Formula, Case, Method, Remark, in-plane (⊥ c) lattice thermal conductivity at 300 K [W/(m·K)], c-axis lattice thermal conductivity κL at 300 K [W/(m·K)]
4H-CSi, "erbium on the silicon site (Er_Si), polytype 4H, cubic (k) Si site, charge state -1, N_def = 1E20 cm^-3, carrier scattering of phonons omitted", r2SCAN + T-matrix and Boltzmann transport, this method missed its lab check on dopants that give free carriers; the defect's scattering is probably a little low, 139, 120